Computed values

* trigonal ordered Zr$_{0.5}$Ti$_{1.5}$BiP (P3m1): PET-MAD-S 1.6 (machine-learned potential) E$_{f}$ -0.94 eV per atom